First-principles data

Calculations on orthorhombic Sc8FeSn2 [Immm, No. 71] with DFT (r2SCAN) yield an atomic volume of 22.0 Å3/atom.

Calculations on orthorhombic SrZn2GaSi [Imm2, No. 44] with DFT (r2SCAN) yield an E_f of -0.37 eV/atom.

Calculations on monoclinic PuICl6 [C2/m, No. 12] with r2SCAN+rVV10 yield an E_f of -1.29 eV/atom.

With DFT (r2SCAN), we obtain for hexagonal LaCuSn [P63/mmc, No. 194] a volume-normalised absorption cross-section of a small spherical particle in water over 400–700 nm of 17 μm²/μm³ and a volume-normalised absorption cross-section of a small spherical particle in water over 700–1350 nm of 5.4 μm²/μm³.